r2SCAN+U predicts that SnVO2 [C2/m] has a field gradient Vzz (Sn) of 17.9 ×10²¹ V/m², a field gradient's asymmetry (Sn) of 0.14, a field gradient Vzz (V) of -7.49 ×10²¹ V/m², a field gradient's asymmetry (V) of 0.55, a quadrupole coupling size (V) of 9.42 MHz and a highest NQR line (V) of 1.96 MHz.

r2SCAN+rVV10 gives TiSe2 (titanium(IV) selenide) [R-3m] a field gradient Vzz (Ti) of -2.29 ×10²¹ V/m², a field gradient's asymmetry (Ti) of 0.00, a quadrupole coupling size (Ti) of 13.7 MHz, a highest NQR line (Ti) of 2.93 MHz, a field gradient Vzz (Se) of -4.43 ×10²¹ V/m² and a field gradient's asymmetry (Se) of 0.00.

r2SCAN+rVV10 gives C8H12Br2O4 [P21/c] a field gradient Vzz (Br) of 74.6 ×10²¹ V/m², a field gradient's asymmetry (Br) of 0.03, a quadrupole coupling size (Br) of 557 MHz and a highest NQR line (Br) of 278 MHz.

r²SCAN predicts that Hf4Ir7Ga6 [Im-3m] has a field gradient Vzz (Hf) of 35.9 ×10²¹ V/m², a field gradient's asymmetry (Hf) of 0.00, a quadrupole coupling size (Hf) of 2928 MHz, a highest NQR line (Hf) of 627 MHz, a field gradient Vzz (Ga) of -3.27 ×10²¹ V/m² and a field gradient's asymmetry (Ga) of 0.00.

r²SCAN gives KCuTiTeSeS [P21/m] a field gradient Vzz (Te) of -11.4 ×10²¹ V/m², a field gradient's asymmetry (Te) of 0.04, a field gradient Vzz (Se) of 8.80 ×10²¹ V/m², a field gradient's asymmetry (Se) of 0.84, a field gradient Vzz (S) of -2.24 ×10²¹ V/m² and a field gradient's asymmetry (S) of 0.41.

r²SCAN gives YbCN2 [Pnma] a field gradient Vzz (C) of -3.86 ×10²¹ V/m² and a field gradient's asymmetry (C) of 0.03.

r²SCAN predicts that CaPtInSn [Cmc21] has a field gradient Vzz (Ca) of -2.75 ×10²¹ V/m², a field gradient's asymmetry (Ca) of 0.99, a quadrupole coupling size (Ca) of 2.72 MHz, a highest NQR line (Ca) of 0.521 MHz, a field gradient Vzz (In) of 8.82 ×10²¹ V/m² and a field gradient's asymmetry (In) of 0.06.

r²SCAN gives Na4Pd(PO4)2 [C2/m] a field gradient Vzz (P) of 3.48 ×10²¹ V/m² and a field gradient's asymmetry (P) of 0.69.

r²SCAN predicts that Y3RuZn2 [Cmmm] has a field gradient Vzz (Ru) of -0.76 ×10²¹ V/m², a field gradient's asymmetry (Ru) of 0.03, a quadrupole coupling size (Ru) of 8.49 MHz and a highest NQR line (Ru) of 2.55 MHz.

r²SCAN predicts that BaY2In2 [P4/mbm] has a field gradient Vzz (Ba) of 14.8 ×10²¹ V/m², a field gradient's asymmetry (Ba) of 0.00, a quadrupole coupling size (Ba) of 84.4 MHz, a highest NQR line (Ba) of 42.2 MHz, a field gradient Vzz (Y) of 4.59 ×10²¹ V/m² and a field gradient's asymmetry (Y) of 0.65.

r²SCAN gives Ba5(O2)(PO4)3 [P63/m] a field gradient Vzz (P) of 0.44 ×10²¹ V/m² and a field gradient's asymmetry (P) of 0.01.

r2SCAN+U gives FeWO4 (iron(II) tungstate) [Pbcn] a field gradient Vzz (Fe) of 16.3 ×10²¹ V/m², a field gradient's asymmetry (Fe) of 0.49, a field gradient Vzz (W) of -46.9 ×10²¹ V/m² and a field gradient's asymmetry (W) of 0.26.

r²SCAN gives Sc4MgRhIr2 [R-3m] a field gradient Vzz (Mg) of -0.34 ×10²¹ V/m², a field gradient's asymmetry (Mg) of 0.00, a quadrupole coupling size (Mg) of 1.66 MHz, a highest NQR line (Mg) of 0.497 MHz, a field gradient Vzz (Rh) of 1.31 ×10²¹ V/m² and a field gradient's asymmetry (Rh) of 0.00.

r²SCAN gives SrZnSi [C2/m] a field gradient Vzz (Sr) of 3.95 ×10²¹ V/m², a field gradient's asymmetry (Sr) of 0.10, a quadrupole coupling size (Sr) of 29.1 MHz, a highest NQR line (Sr) of 4.85 MHz, a field gradient Vzz (Zn) of -2.17 ×10²¹ V/m² and a field gradient's asymmetry (Zn) of 0.66.

r²SCAN predicts that Ac3CmZr4O14 [R-3m] has a field gradient Vzz (Ac) of -30.8 ×10²¹ V/m² and a field gradient's asymmetry (Ac) of 0.14.

r2SCAN+rVV10 gives Th3Bi4 [I-43d] a field gradient Vzz (Th) of 2.32 ×10²¹ V/m², a field gradient's asymmetry (Th) of 0.00, a quadrupole coupling size (Th) of 174 MHz, a highest NQR line (Th) of 52.3 MHz, a field gradient Vzz (Bi) of -6.94 ×10²¹ V/m² and a field gradient's asymmetry (Bi) of 0.00.

r²SCAN gives Mg3Rh2ZnIn3 [P-62m] a field gradient Vzz (Mg) of 1.18 ×10²¹ V/m², a field gradient's asymmetry (Mg) of 0.83, a quadrupole coupling size (Mg) of 5.68 MHz, a highest NQR line (Mg) of 1.54 MHz, a field gradient Vzz (Rh) of 0.71 ×10²¹ V/m² and a field gradient's asymmetry (Rh) of 0.00.

r²SCAN gives LuSb2O4I [P4/mmm] a field gradient Vzz (Lu) of -5.05 ×10²¹ V/m², a field gradient's asymmetry (Lu) of 0.00, a quadrupole coupling size (Lu) of 426 MHz, a highest NQR line (Lu) of 91.3 MHz, a field gradient Vzz (Sb) of -16.8 ×10²¹ V/m² and a field gradient's asymmetry (Sb) of 0.00.

r²SCAN predicts that LiLaO2 [P21/c] has a field gradient Vzz (Li) of -0.106 ×10²¹ V/m², a field gradient's asymmetry (Li) of 0.68, a quadrupole coupling size (Li) of 0.102 MHz, a highest NQR line (Li) of 0.055 MHz, a field gradient Vzz (La) of 7.41 ×10²¹ V/m² and a field gradient's asymmetry (La) of 0.94.

r2SCAN+rVV10 predicts that Hg2MnTe3 [P3m1] has a field gradient Vzz (Mn) of 0.22 ×10²¹ V/m², a field gradient's asymmetry (Mn) of 0.56, a quadrupole coupling size (Mn) of 1.72 MHz and a highest NQR line (Mn) of 0.490 MHz.

r²SCAN predicts that Hf2Pd2InSb [I-42d] has a field gradient Vzz (Hf) of -7.36 ×10²¹ V/m², a field gradient's asymmetry (Hf) of 0.92, a quadrupole coupling size (Hf) of 600 MHz, a highest NQR line (Hf) of 117 MHz, a field gradient Vzz (In) of -1.19 ×10²¹ V/m² and a field gradient's asymmetry (In) of 0.00.

r²SCAN predicts that La2Cu4ZnGa3 [P-4m2] has a field gradient Vzz (La) of 5.65 ×10²¹ V/m², a field gradient's asymmetry (La) of 0.50, a quadrupole coupling size (La) of 28.1 MHz, a highest NQR line (La) of 5.87 MHz, a field gradient Vzz (Zn) of 2.21 ×10²¹ V/m² and a field gradient's asymmetry (Zn) of 0.00.

r2SCAN+rVV10 predicts that LaAgSe2 [R-3m] has a field gradient Vzz (Ag) of 2.06 ×10²¹ V/m², a field gradient's asymmetry (Ag) of 0.00, a field gradient Vzz (La) of 6.03 ×10²¹ V/m², a field gradient's asymmetry (La) of 0.00, a quadrupole coupling size (La) of 30.0 MHz and a highest NQR line (La) of 6.44 MHz.

r²SCAN gives Ag3Sc3HfSe8 [R-3m] a field gradient Vzz (Hf) of -0.111 ×10²¹ V/m², a field gradient's asymmetry (Hf) of 0.00, a quadrupole coupling size (Hf) of 9.04 MHz and a highest NQR line (Hf) of 1.94 MHz.

r²SCAN predicts that InGa6Al [Amm2] has a field gradient Vzz (In) of -5.26 ×10²¹ V/m², a field gradient's asymmetry (In) of 0.16, a quadrupole coupling size (In) of 98.2 MHz, a highest NQR line (In) of 16.3 MHz, a field gradient Vzz (Al) of -0.42 ×10²¹ V/m² and a field gradient's asymmetry (Al) of 0.10.

r2SCAN+rVV10 gives Cd3PCl3 [Pnma] a field gradient Vzz (P) of 1.42 ×10²¹ V/m² and a field gradient's asymmetry (P) of 0.05.

r²SCAN gives LaY5In3 [P63/mcm] a field gradient Vzz (La) of 7.44 ×10²¹ V/m², a field gradient's asymmetry (La) of 0.00, a quadrupole coupling size (La) of 37.0 MHz, a highest NQR line (La) of 7.94 MHz, a field gradient Vzz (In) of 2.74 ×10²¹ V/m² and a field gradient's asymmetry (In) of 0.84.

r²SCAN predicts that Sc6Ni5Ge [Cmmm] has a field gradient Vzz (Ge) of -1.01 ×10²¹ V/m², a field gradient's asymmetry (Ge) of 0.52, a quadrupole coupling size (Ge) of 4.77 MHz and a highest NQR line (Ge) of 0.777 MHz.

r²SCAN predicts that YF3 (yttrium trifluoride) [P63cm] has a field gradient Vzz (Y) of -3.79 ×10²¹ V/m² and a field gradient's asymmetry (Y) of 0.94.

r²SCAN gives Ba2Sr3Ca5 [C2/c] a field gradient Vzz (Ba) of 3.63 ×10²¹ V/m², a field gradient's asymmetry (Ba) of 0.77, a quadrupole coupling size (Ba) of 20.7 MHz and a highest NQR line (Ba) of 11.3 MHz.

r²SCAN predicts that LiCaAlH6 [P-31c] has a field gradient Vzz (H) of 0.66 ×10²¹ V/m², a field gradient's asymmetry (H) of 0.60, a quadrupole coupling size (H) of 0.046 MHz and a highest NQR line (H) of 0.041 MHz.

r²SCAN predicts that Pb5ZnGa6S15 [Ama2] has a field gradient Vzz (Zn) of 1.63 ×10²¹ V/m², a field gradient's asymmetry (Zn) of 0.14, a quadrupole coupling size (Zn) of 4.80 MHz and a highest NQR line (Zn) of 1.44 MHz.